{"compound": "gas-phase dissociative ionization e⁻ + Hf(NMe2)2(OiPr) → Hf(NMe2)(OiPr) + NMe2⁺ (rearranged) + 2 e⁻", "method": "PBE0-D3(BJ)//ωB97X-D3(BJ)", "remark": "not checked against measurements", "thermodynamic threshold (T = 0 K) [eV]": 9.64}
{"compound": "gas-phase dissociative electron attachment e⁻ + SiCl3(StBu) → SiCl2(StBu)⁻ + Cl", "method": "CCSD(T)//ωB97X-D3(BJ)", "remark": "not checked against measurements", "thermodynamic threshold (T = 0 K) [eV]": 2.01}
{"compound": "gas-phase dissociative electron attachment e⁻ + AsMe2(NEt2) → AsMe(NEt2) + CH3⁻", "method": "B2GP-PLYP-D3(BJ)//ωB97X-D3(BJ)", "remark": "not checked against measurements", "thermodynamic threshold (T = 0 K) [eV]": 2.55}
{"compound": "gas-phase dissociative ionization e⁻ + Sn(NMe2)4 → Sn(NMe2)3 + NMe2⁺ (rearranged) + 2 e⁻", "method": "ωB97M-V//ωB97X-D3(BJ)", "remark": "not checked against measurements", "thermodynamic threshold (T = 0 K) [eV]": 8.18}
{"compound": "the gas-phase ion-pair formation e⁻ + MoOCl(NMe2) → MoOCl⁻ + NMe2⁺ (rearranged) + e⁻", "method": "ωB97M-V//ωB97X-D3(BJ)", "remark": "not checked against measurements; a ground state's spin is unsure", "thermodynamic threshold (T = 0 K) [eV]": 7.53}
{"compound": "gas-phase dissociative electron attachment e⁻ + V(NtBu)Cl3 → V(NtBu)Cl2 + Cl⁻", "method": "ωB97M-V//ωB97X-D3(BJ)", "remark": "not checked against measurements; the double hybrid and the other functionals disagree", "thermodynamic threshold (T = 0 K) [eV]": -0.32}
{"compound": "gas-phase dissociative electron attachment e⁻ + PtMe3(NH2) → PtMe2(NH2) + CH3⁻", "method": "B2GP-PLYP-D3(BJ)//ωB97X-D3(BJ)", "remark": "not checked against measurements", "thermodynamic threshold (T = 0 K) [eV]": 2.10}
{"compound": "gas-phase dissociative ionization e⁻ + Cr(CO)4(CNMe) → Cr(CO)4⁺ + CNMe + 2 e⁻", "system": "CNMe: methyl isocyanide", "method": "PBE0-D3(BJ)//ωB97X-D3(BJ)", "remark": "a ground state's spin is unsure", "thermodynamic threshold (T = 0 K) [eV]": 8.86}
{"compound": "the gas-phase dissociative electron attachment e⁻ + SnCl4(NH3) → SnCl3(NH3)⁻ (as loosely held pieces) + Cl", "method": "CCSD(T)//ωB97X-D3(BJ)", "remark": "not checked against measurements", "thermodynamic threshold (T = 0 K) [eV]": -0.22}
{"compound": "gas-phase dissociative ionization e⁻ + Zr(NCO)(NMe2)3 → Zr(NCO)(NMe2)2⁺ + NMe2 + 2 e⁻", "method": "B2GP-PLYP-D3(BJ)//ωB97X-D3(BJ)", "remark": "not checked against measurements", "thermodynamic threshold (T = 0 K) [eV]": 9.77}
{"compound": "reaction TiCl4(py)(g) + e⁻ → TiCl4⁻(g) + C5H5N(g)", "system": "py: pyridine", "method": "r2SCAN-D4//ωB97X-D3(BJ)", "remark": "not checked against measurements", "thermodynamic threshold (T = 0 K) [eV]": -1.80}
{"compound": "gas-phase dissociative electron attachment e⁻ + La(NH2)(OEt)2 → La(NH2)(OEt) + OEt⁻", "method": "ωB97M-V//ωB97X-D3(BJ)", "remark": "not checked against measurements", "thermodynamic threshold (T = 0 K) [eV]": 3.16}
{"compound": "gas-phase dissociative electron attachment e⁻ + CrO2(OiPr)2 → CrO(OiPr)2 + O⁻", "method": "ωB97M-V//ωB97X-D3(BJ)", "remark": "not checked against measurements; the double hybrid and the other functionals disagree", "thermodynamic threshold (T = 0 K) [eV]": 2.57}
{"compound": "gas-phase electron-impact process AlBr3·py + e⁻ → AlBr3⁺ + py + 2 e⁻", "system": "py: pyridine", "method": "CCSD(T)//ωB97X-D3(BJ)", "remark": "not checked against measurements", "thermodynamic threshold (T = 0 K) [eV]": 12.30}
{"compound": "gas-phase ion-pair formation e⁻ + CrO2H(OiPr) → Cr(O)H(OiPr)⁺ + O⁻ + e⁻", "method": "CCSD(T)//ωB97X-D3(BJ)", "remark": "not checked against measurements; some of this molecule's thresholds have a large triples correction", "thermodynamic threshold (T = 0 K) [eV]": 12.49}
{"compound": "electron-impact dissociative ionization of gaseous Mg(OH)(acac) to Mg(OH)⁺ and neutral acac, with 2 electrons leaving", "system": "acac: acetylacetonato", "method": "B2GP-PLYP-D3(BJ)//ωB97X-D3(BJ)", "remark": "not checked against measurements", "thermodynamic threshold (T = 0 K) [eV]": 12.72}
{"compound": "dissociative attachment process e + NbF4(NCO) → F + NbF3(NCO)⁻ in the gas phase", "method": "CCSD(T)//ωB97X-D3(BJ)", "remark": "not checked against measurements; a ground state's spin is unsure", "thermodynamic threshold (T = 0 K) [eV]": 3.39}
{"compound": "the gas-phase dissociative ionization e⁻ + TiCl3(hfac) → TiCl3 + hfac⁺ (rearranged) + 2 e⁻", "system": "hfac: hexafluoroacetylacetonato", "method": "r2SCAN-D4//ωB97X-D3(BJ)", "remark": "not checked against measurements", "thermodynamic threshold (T = 0 K) [eV]": 14.09}
{"compound": "electron attachment to an isolated AsH2(NiPr2) molecule with dissociation into neutral AsH2 and the NiPr2⁻ anion", "method": "CCSD(T)//ωB97X-D3(BJ)", "remark": "not checked against measurements", "thermodynamic threshold (T = 0 K) [eV]": 1.36}
{"compound": "F⁻ formation from gaseous NbFCl4 by electron-induced ion-pair dissociation, leaving NbCl4⁺", "method": "CCSD(T)//ωB97X-D3(BJ)", "remark": "not checked against measurements; some of this molecule's thresholds have a large triples correction", "thermodynamic threshold (T = 0 K) [eV]": 8.95}
{"compound": "gas-phase dissociative ionization e⁻ + Sn(NMe2)2 → Sn(NMe2) + NMe2⁺ (rearranged) + 2 e⁻", "method": "r2SCAN-D4//ωB97X-D3(BJ)", "remark": "not checked against measurements", "thermodynamic threshold (T = 0 K) [eV]": 8.34}
{"compound": "gas-phase dissociative ionization e⁻ + WO2(NMe2) → WO2 + NMe2⁺ (rearranged) + 2 e⁻", "method": "B2GP-PLYP-D3(BJ)//ωB97X-D3(BJ)", "remark": "not checked against measurements", "thermodynamic threshold (T = 0 K) [eV]": 10.17}
{"compound": "gas-phase dissociative ionization e⁻ + GeMe2(CF3) → GeMe(CF3)⁺ + CH3 + 2 e⁻", "method": "CCSD(T)//ωB97X-D3(BJ)", "remark": "not checked against measurements", "thermodynamic threshold (T = 0 K) [eV]": 11.05}
{"compound": "gas-phase dissociative ionization e⁻ + Al(EtCp)Me2 → Al(EtCp)Me + CH3⁺ + 2 e⁻", "method": "CCSD(T)//ωB97X-D3(BJ)", "remark": "not checked against measurements", "thermodynamic threshold (T = 0 K) [eV]": 13.10}
{"compound": "gas-phase ion-pair formation e⁻ + Hdmap → CH3CH(CH2)OH⁻ + NMe2⁺ (rearranged) + e⁻", "system": "parent molecule: 1-dimethylamino-2-propanol", "method": "r2SCAN-D4//ωB97X-D3(BJ)", "remark": "not checked against measurements", "thermodynamic threshold (T = 0 K) [eV]": 8.57}
{"compound": "electron-impact fragmentation of gas-phase MoO2Cl2(thf) into the MoO2Cl(thf)⁺ cation and a neutral chlorine atom, e⁻ + MoO2Cl2(thf) → MoO2Cl(thf)⁺ + Cl + 2 e⁻", "system": "thf: tetrahydrofuran", "method": "ωB97M-V//ωB97X-D3(BJ)", "remark": "not checked against measurements", "thermodynamic threshold (T = 0 K) [eV]": 10.36}
{"compound": "the gas-phase dissociative ionization e⁻ + NbCl5(PH3) → NbCl5 + PH3⁺ + 2 e⁻", "method": "CCSD(T)//ωB97X-D3(BJ)", "remark": "not checked against measurements", "thermodynamic threshold (T = 0 K) [eV]": 10.40}
{"compound": "gas-phase dissociative ionization e⁻ + SeCl(OtBu) → Se(OtBu) + Cl⁺ + 2 e⁻", "method": "CCSD(T)//ωB97X-D3(BJ)", "remark": "not checked against measurements", "thermodynamic threshold (T = 0 K) [eV]": 15.51}
{"compound": "gas-phase dissociative ionization e⁻ + TaCl4(Me-amd) → TaCl3(Me-amd) + Cl⁺ + 2 e⁻", "system": "Me-amd: N,N'-dimethylacetamidinato", "method": "PBE0-D3(BJ)//ωB97X-D3(BJ)", "remark": "not checked against measurements", "thermodynamic threshold (T = 0 K) [eV]": 16.86}
{"compound": "gas-phase dissociative ionization e⁻ + VH(vinyl)3 → V(vinyl)3 + H⁺ + 2 e⁻", "method": "CCSD(T)//ωB97X-D3(BJ)", "remark": "not checked against measurements; some of this molecule's thresholds have a large triples correction", "thermodynamic threshold (T = 0 K) [eV]": 15.71}
{"compound": "ion-pair process e⁻ + PH2(NiPr2)(g) → PH2⁻(g) + NiPr2⁺(g, rearranged) + e⁻", "method": "PBE0-D3(BJ)//ωB97X-D3(BJ)", "remark": "not checked against measurements", "thermodynamic threshold (T = 0 K) [eV]": 6.12}
{"compound": "gas-phase ion-pair formation e⁻ + SbH2(NEt2) → SbH(NEt2)⁺ + H⁻ + e⁻", "method": "CCSD(T)//ωB97X-D3(BJ)", "remark": "not checked against measurements", "thermodynamic threshold (T = 0 K) [eV]": 8.39}